r2SCAN meta-GGA predicts that Heusler Co₂VSi(100) (terminated by half a plane of Co, with VSi beneath) has a work function of 4.23 eV.
r2SCAN meta-GGA predicts that C15 SrPt₂(100) (terminated by half a plane of Sr, with 2 Pt beneath) has a work function of 3.02 eV.
r2SCAN meta-GGA predicts that EuRhGe₃(001) in I4mm, #107 (terminated by half a plane of Eu, with Ge beneath) has a work function of 3.08 eV.
r2SCAN meta-GGA predicts that TiFeRhAl(111) in F4̄3m, #216 (Ti-terminated, with Rh beneath) has a work function of 3.33 eV.